Simulation summary

Pt4Zr4SiGe3 (Pm, No. 6)
functional: PBEsol
bulk elastic modulus: 190 GPa

Cu3Al2Ni (Pmmm, No. 47)
functional: HSE06
bulk elastic modulus: 140 GPa

Al7CdSr2 (P-4m2, No. 115)
functional: PBEsol
bulk elastic modulus: 57 GPa

TaPt4Se8Te2 (P3m1)
functional: rVV10
bulk elastic modulus: 47 GPa

carbon disulfide (P4_2/mnm, No. 136)
functional: optB86b-vdW
bulk elastic modulus: 6 GPa

Co3Nb (Fm-3m, No. 225), at the lattice parameters of NbCu3
functional: r2SCAN
bulk elastic modulus: 168 GPa

Sn2InAg4Sb (Pmm2, No. 25)
functional: PET-OMat-S (machine-learned potential)
remark: doubtful: it relaxed to a cell whose proportions differ from the given one's by over 8%
bulk elastic modulus: 59 GPa

CuTa2W5 (Pm)
functional: MACE-MPA-0 (machine-learned potential)
bulk elastic modulus: 270 GPa

BiIn3Au2Cu10 (Pmmm, No. 47)
functional: MACE-MPA-0 (machine-learned potential)
bulk elastic modulus: 98 GPa

LiSrTeF (P4/nmm, No. 129)
functional: PBEsol+D3
bulk elastic modulus: 47 GPa

Zr8Ti (P6/mmm, No. 191)
functional: PBEsol
bulk elastic modulus: 103 GPa

CdAg2GeTe3S (Cm, No. 8), Cm configuration, 50% heteroatomic pairs
functional: PET-OMat-S (machine-learned potential)
bulk elastic modulus: 39 GPa

C10H4F2O2Te (Pnma, No. 62)
functional: r2SCAN+D3(BJ)
bulk elastic modulus: 11 GPa

GaKSiS4 (I-4, No. 82)
functional: SevenNet-l3i5 (machine-learned potential)
bulk elastic modulus: 22 GPa

BiAsTe (Pnma, No. 62)
functional: vdW-DF2
bulk elastic modulus: 16 GPa

Ta3HfC2 (C2/m, No. 12)
functional: PET-MAD-S 1.6 (machine-learned potential)
bulk elastic modulus: 216 GPa

VBaO2H (P4/mmm, No. 123)
functional: PBEsol
bulk elastic modulus: 129 GPa

Zn5Hg2Te7 (I-4m2, No. 119)
functional: Stillinger-Weber (force field)
bulk elastic modulus: 49 GPa

Os3Nb (Pm-3m, No. 221)
functional: PBEsol+D3(BJ)
bulk elastic modulus: 371 GPa

KAuC2N2 (R-3m)
functional: PBEsol
bulk elastic modulus: 13 GPa

ScMgNO (Pbcm, No. 57)
functional: r2SCAN
bulk elastic modulus: 151 GPa

CoCu (Pmma, No. 51)
functional: SevenNet-l3i5 (machine-learned potential)
bulk elastic modulus: 196 GPa

CdSnS2 (P-3m1, No. 164), at the lattice parameters of SnHgS2
functional: r2SCAN
bulk elastic modulus: 19 GPa

Y3PdNiCuSi3 (P-6)
functional: r2SCAN
bulk elastic modulus: 112 GPa